Calculated properties

Pt₂GeSi (Pmn2₁) | DFT (LDA) | N(E) within ~0.2 eV of EF: 0.236 states/eV per atom
In₄GaAs₃Sb₂ (Cm), (010) plane strained biaxially by -0.8% | DFT-PBEsol | elastic strain energy: 1.222 meV per atom | average in-plane normal stress (+ tensile, − compressive): -0.810 GPa
Sr₂OF₂ (Cmmm) | LAK (remark: doubtful: it includes the strain energy of another functional's geometry) | formation energy: -3.53 eV per atom
AgIn (P-6m2), +3% biaxial strain in the (0001) plane | DFT-PBE | volume per atom: 22.2 Å^3/atom
tantalum aluminum carbide Ta₅Al₂C₃ (R3̄m), (0001) plane strained biaxially by -1% | DFT-PBE | unit-cell edge length a: 3.069 Å | unit cell dimension c: 50.22 Å | crystal density: 12.10 g/cc | average distance from each atom to its closest neighbor: 2.320 Å | minimum distance from Ta to its nearest neighbors: 2.175 Å | d_max from Ta to its first coordination shell: 2.213 Å
MnFePd₃Pt₃ intermetallic (Amm2) | DFT (r2SCAN) | total magnetic moment per atom: 1.17 μ_B/atom
scandium yttrium nitride Sc₅YN₆ (P2/m) | DFT-PBEsol | formation energy: -2.03 eV per atom
Ru₃NiCuAl₃ intermetallic (Amm2) | DFT-PBEsol | volume per atom: 12.8 Å^3/atom
Pd3Bi2AlI2 (I-4m2) | rev-vdW-DF2 | N(E) within ~0.2 eV of EF: 0.375 states/eV per atom
WN (P63mc) | DFT (r2SCAN) | formation energy: -0.13 eV per atom [expt.: WN (δ, WC-type, P-6m2): formation enthalpy -24.5 kJ/mol, or -0.127 eV/atom (298 K)]
Mg15La6Mn8C (Fm-3m) | DFT-PBE | unit-cell edge length a: 14.04 Å
TiSiO₄ (Cmmm), -0.75% uniaxial deformation along [100] | DFT-PBE | softest optical mode frequency at q = 0 (negative if unstable): 81.73 cm⁻¹
Ti₂NiAl₅ intermetallic (P2), at p = 8 GPa | EAM (force field) | volume per atom: 15.1 Å^3/atom
cubic LaAlO₃, (001) plane strained biaxially by +0.8% | CHGNet 0.3.0 (machine-learned potential) (remark: without LO-TO splitting) | highest-frequency Γ mode without LO–TO splitting: 645 cm⁻¹
Zn₃SeTe₂ (P3m1) | HSE06@PBE | calculated band gap Eg: 1.53 eV
Ti2N2O (Cmc21) | DFT-PBEsol | crystal density: 2.858 g/cc | average distance from each atom to its closest neighbor: 1.841 Å | unit-cell edge length a: 10.01 Å | b lattice parameter: 5.981 Å | unit cell dimension c: 5.423 Å | ⟨dNN⟩ (Ti site, 4-fold coordination): 1.878 Å